First-principles data

Crystal  Symmetry  Functional  Electron effective mass [m0]
Sc5AgSe6S2  R3m  r²SCAN  0.65